First-principles data

formula  case  theory  remark  equilibrium charge state at EF = E_VBM of Si [e]  q(EF = EC), Si [e]
silicon monovacancy near the interface of HfO2 with the (001) face of silicon  1.6 Å into the Si from interface 2, the lower (001) face of Si against HfO2, at a site bonded to 4 Si  TASK  one site in one model; shallow levels aren't counted; the defect moves or rebonds away from this site; includes a wider rearrangement of the stack; a charge may be bound only by the small cell  2  -2